DFT results

orthorhombic ClI3Rb2Zn (Immm, orthorhombic) was studied in DFT (r2SCAN) (remark: doubtful), where its hole mass (harmonic mean over directions) equals 1.996 m_e.
Within DFT-PBEsol, orthorhombic AuBiCsK (Ama2, orthorhombic) (remark: doubtful) is found to have a hole mass (harmonic mean over directions) of 0.995 m_e.